{"compound": "InN", "space_group": "F-43m", "system": "-1.6% biaxial strain in the (001) plane", "method": "GGA-PBE", "total energy per atom referenced to zero strain [meV atom⁻¹]": 3.468, "mean in-plane stress σ∥ (positive = tensile) [GPa]": -2.167}
{"compound": "Ga3AlO6", "space_group": "Cm", "system": "+2% uniaxial strain along [001]", "method": "GFN1-xTB (tight binding)", "total energy per atom referenced to zero strain [meV atom⁻¹]": 2.348, "uniaxial stress (+ tensile, − compressive) [GPa]": 3.367}
{"compound": "Ta2Zr4CN5", "space_group": "P3m1", "method": "PET-OMat-S (machine-learned potential)", "lowest optical phonon frequency at Γ (imaginary shown as negative) [1/cm]": 51.42}
{"compound": "PtPd3Ge2Si2", "space_group": "Pm", "method": "revTPSS", "density of states within about 0.2 eV of the Fermi energy [states/eV per atom]": 0.247}